Simulation summary

[PBEsol ΔSCF on r2SCAN+rVV10 geometries] a-SiO2 with CH3 bonded to surface Si at 4.1 groups/nm², C atom (in C5H8O2; bonded to O and 3 C; C-O 1.42 Å, C-C 1.49 to 1.52 Å) of reacted acetylacetone (enol) (turned into C6H11O2 (with CH3 from the slab, on Si)), θ = 0.69 nm⁻² (remark: not checked against measurements; one small patch, and a learned potential made the glass; other products may be lower): ΔEb(C 1s) relative to the C site in an isolated Hacac molecule bonded to O and 2 C (non-H neighbors at 1.31, 1.38 and 1.49 Å) = -1.45 eV